Computed values

| Crystal | Symmetry | Functional | Enthalpy of formation [eV/atom] |
|---|---|---|---|
| Sm2(O2)(SeO3)2·2H2O | P2_1/c, monoclinic | r2SCAN+rVV10 | -1.74 |
| Ta2NiAl3 | R-3m, rhombohedral | r2SCAN meta-GGA | -0.52 |
| Cs3TiS3 | P-1, triclinic | r2SCAN meta-GGA | -1.52 |
| Ir3In3Ge4 | Im-3m, cubic | r2SCAN meta-GGA | -0.33 |
| ordered Cu3Te1.5S0.5 | R3c, rhombohedral | r2SCANh | -0.12 |
| ordered RuSb0.25As0.75 | Pm, monoclinic | r2SCAN meta-GGA | -0.24 |
| Mo3N2 | P6_3/mmc, hexagonal | r2SCAN meta-GGA | -0.43 |
| CsAg2VSe3S | C2, monoclinic | r2SCAN meta-GGA | -0.74 |
| Sc2Be15Si2 | R-3m, rhombohedral | r2SCAN meta-GGA | -0.15 |
| Nb2NSe2 | P6_3mc, hexagonal | r2SCAN+rVV10 | -1.07 |
| Ta3AuSnC2 | P2/m, monoclinic | GGA-PBEsol | -0.48 |
| orthorhombic perovskite NdCoO3 | - | r2SCAN meta-GGA | -2.52 |